Q: What does r2SCAN meta-GGA give for a neutral O interstitial in Ni3Sb (space group Pm-3n) (32-atom cell, Sb-rich)?
A: The formation energy is -0.29 eV.

Task: estimate the r2SCAN meta-GGA result for neutral V_Se (site 4 of 7) in Cd6HgSe7 (space group R3m, no. 160) (relative to the pure elements, supercell of 42 atoms).
Answer: formation energy 3.06 eV

Task: estimate the r2SCAN meta-GGA result for a neutral Sn-on-Se antisite (next to 5 Pb and 1 Sn) in Pb3SnSe4 (space group P-1) (32-atom cell, from the pure elements) (remark: doubtful).
Answer: formation energy 2.50 eV

Task: estimate the r²SCAN+rVV10 result for neutral B_Mn in MoMn2B4 (space group Immm, no. 71) (relative to the pure elements, supercell of 35 atoms) (remark: doubtful: it includes the strain energy of another functional's geometry).
Answer: formation energy 3.61 eV